Calculated properties

crystal  symmetry  functional  remark  dominant Raman peak position (120–400 cm⁻¹ window) [cm⁻¹]
GaOF  Pmn21, orthorhombic  DFT (r2SCAN)  with a line 77% as strong at 176 cm⁻¹  288
LaCO  C2/m, monoclinic  r2SCAN+rVV10  with a line 96% as strong at 214 cm⁻¹  357